With r2SCAN meta-GGA, we obtain for Mg2ZrRh4Ge [P4/mmm] (remark: metallic, and in good metals electrons carry most of the heat) an electronic part of the thermal conductivity at 300 K derived from the electrical resistivity via the W–F law of 50 W/mK, a B/G of 2.49, a P-wave velocity VP of 5.51 km/s, a S-wave velocity VS of 2.82 km/s, a Debye velocity of 3.16 km/s, a Debye temperature (ΘD) of 381 K and a minimum lattice thermal conductivity of 1.0 W/mK.

With r2SCAN meta-GGA, we obtain for Sr2Al3Ge [Pmm2, #25] (remark: metallic, and in good metals electrons carry most of the heat) an electronic part of the thermal conductivity at 300 K derived from the electrical resistivity via the W–F law of 17 W/mK, a B/G of 1.23, a P-wave velocity VP of 5.41 km/s, a S-wave velocity VS of 3.38 km/s, a Debye velocity of 3.72 km/s, a Debye temperature (ΘD) of 370 K and a minimum lattice thermal conductivity of 0.75 W/mK.

Calculations on Ti2Au2C [R-3m, #166] with r2SCAN meta-GGA (remark: metallic, and in good metals electrons carry most of the heat) yield an electronic part of the thermal conductivity at 300 K derived from the electrical resistivity via the W–F law of 13 W/mK, a B/G of 2.42, a P-wave velocity VP of 4.62 km/s, a S-wave velocity VS of 2.38 km/s, a Debye velocity of 2.67 km/s, a Debye temperature (ΘD) of 324 K and a minimum lattice thermal conductivity of 0.87 W/mK.

With r2SCAN meta-GGA, we obtain for ScZr2 [Cmcm, #63] (remark: metallic, and in good metals electrons carry most of the heat) an electronic part of the thermal conductivity at 300 K derived from the electrical resistivity via the W–F law of 14 W/mK, a B/G of 1.84, a P-wave velocity VP of 5.16 km/s, a S-wave velocity VS of 2.90 km/s, a Debye velocity of 3.22 km/s, a Debye temperature (ΘD) of 334 K and a minimum lattice thermal conductivity of 0.74 W/mK.